SiOCH, modeled as methylated amorphous SiO$_{2}$ with 2.8 Si-CH$_{3}$ and 1.4 OH per nm², reaction Ru(C6H6)(chd) → Ru(C6H6)* + chd (with further changes of bonds; Ru(C6H6)(chd) = (benzene)(1,3-cyclohexadiene)ruthenium), A = 1.45 nm², P = 10 Pa | transition-state theory on r2SCAN+rVV10 (remark: this method missed its lab check on sticking probabilities; a lower path may exist; one patch of a glass that a learned potential made; other bonds change too; the slab may have a lower form; with estimated vibrations) | log10 of the prefactor of the reaction from the adsorbed state in s⁻¹ (250 °C) 11.7 | log10 of the rate constant of the reaction from the adsorbed state in s⁻¹ (250 °C) -8.0
Ru(0001) (clean surface), reaction Ti(NMe2)4 → Ti(NMe2)3* + NMe2* (Ti(NMe2)4 = tetrakis(dimethylamido)titanium) at a full inhibitor layer of aniline (bound by aniline → C6H6N* + ½ H2; 1.9 per nm²), A = 1.57 nm², P = 10 Pa | transition-state theory on r2SCAN+rVV10 (remark: not checked against measurements; from a constrained structure, not a true saddle; with estimated vibrations) | log10 of the prefactor of the reaction from the adsorbed state in s⁻¹ (250 °C) 8.1 | log10 of the rate constant of the reaction from the adsorbed state in s⁻¹ (250 °C) -3.2